Computed values

r²SCAN+rVV10 on rescaled r²SCAN geometries gives a B interstitial in intermetallic Al3Sc [No. 221] (most stable site, B next to 4 Al and 2 Sc, B taken from α-rhombohedral B) (remark: not checked against measurements) a dissolution energy neglecting zero-point vibrations of 1.58 eV.
DD-PBE0 on r²SCAN geometries gives magnesium interstitial in amorphous Si2N2O (charge 0, mean over cells' lowest sites) (remark: not checked against measurements; a learned potential made the glass; the guest binds to a flaw of the glass in some cells; the glass settled further in some cells) a solution energy relative to a free Mg atom of -2.33 eV.
r2SCAN gives a single La atom inserted into the a-Si:H network at 10 at.% H (charge +3, Fermi level at mid-gap, mean over cells' lowest sites) (remark: not checked against measurements; a learned potential made the glass; the glass settled further in some cells) a formation energy with μ_La = E(bulk La) of -0.92 eV and a solution energy relative to a free La atom of -4.85 eV.
r2SCAN predicts that a Ge atom occupying a Si lattice site in nickel silicide NiSi [No. 62] (remark: not checked against measurements) has a solution energy of Ge relative to bulk Ge and bulk Si of 0.52 eV.